DFT-PBE run on InGaSb2 in P3m1 (remark: doubtful: it includes the strain energy of another functional's geometry) finished: heat of formation = -0.1 eV per atom
DFT-PBEsol run on Ni3Sn2Sb2 in C2/m finished: heat of formation = -0.3 eV per atom
HSE06@PBE run on MgCd2SeTe2 (010) in No. 8, 4.5-Å-thick slab finished: conduction band minimum below the vacuum level = 3.2 eV
MACE-MPA-0 (machine-learned potential) run on CoNi4Si10 in No. 12 finished: lowest q = 0 optical phonon frequency ν_opt (minus sign if imaginary) = 96.75 cm⁻¹
DFT-PBEsol run on Ga3As2Sb in No. 44, Fe on the Ga site (Fe_Ga) (next to 2 As and 2 Sb), with 6.67% iron finished: unit-cell edge length a = 4.045 Å, unit cell dimension b = 12.36 Å, unit-cell edge length c = 5.880 Å, average distance from the impurity site to the 4 nearest atoms = 2.423 Å, change in average atomic volume = -1.113 %
HSE06@PBE run on BGaAlP3 (010) in No. 44, 7.2-Å-thick slab finished: conduction band minimum below the vacuum level = 4.5 eV
DFT (LDA) run on YFe2Si2 in No. 139 (remark: doubtful) finished: DOS within ~0.4 eV of E_F = 0.833 states/eV per atom
HSEsol run on In5GaAlN7 in No. 8, Si on the N site (Si_N) (site 2 of 7), 1/21 substitution (remark: doubtful) finished: M_tot per cell = 0.500 μB, maximum spin magnetic moment on a single atom = 0.068 μB
DFT (LDA) run on ordered Sn0.25Si0.75 (11-20) in No. 160, 6.1 Å slab, dangling bonds saturated with H finished: calculated bandgap = 1.4 eV
DFT (r2SCAN) run on GeSnSSe (11-20) in No. 160, 8.0-Å-thick slab finished: calculated direct gap E_g,dir = 1.348 eV
DFT (r2SCAN) run on ordered Hf0.25Zr0.75C in No. 221, neutral Zr vacancy (V_Zr), 32-site supercell finished: DOS within ~0.4 eV of E_F = 0.246 states/eV per atom
DFT (LDA) run on Sc2AsPO8 in I-4m2 finished: volume = 11 Å³ per atom